DFT results

compound  symmetry  method  remark  ΔE_mix vs. I4̄ CuInSnTe₄ and I4̄ CuInSnSe₄ [meV atom⁻¹]
CuInSnTe₃Se  P1  revM06  doubtful: it includes the strain energy of another functional's geometry  8.864